Q: What does r2SCAN+rVV10 give for one Ne atom in GeS2 (amorphous) (at one cell's bottleneck, in a ring of 9 Ge and 9 S atoms, centred 2.63 Å from the nearest atom of the undisturbed glass, closest contact Ne to S 2.94 Å) (remark: a learned potential made the glass)?
A: The length of the hop over the barrier is 4.8 Å, the largest net move of an atom of the glass in the hop over the barrier is 0.2 Å, the barrier of that single hop from its shallower side (at coarser settings) is 0.08 eV and the barrier of that single hop from its deeper side (at coarser settings) is 0.20 eV.